## In3Al3N2As4 [P3m1]
MACE-MPA-0 (machine-learned potential) results
lowest optical phonon at the zone centre (negative if imaginary): 25.70 cm⁻¹